compound; case; functional; d(C_ads–Ti_surf), shortest [Å]; height of the precursor's Ru relative to the undisturbed layer's topmost non-H atom [Å]; Bader charge of the adsorbate [e]
TiN(100) (clean surface); "bis(cyclopentadienyl)ruthenium adsorbed on a full inhibitor layer of acetic acid (bound by AcOH → C2H3O2* + ½ H2; 5.6 per nm²), less one molecule per cell,, slab cell with a surface area of 1.78 nm²"; r2SCAN+rVV10; 3.13; 0.8; 0.01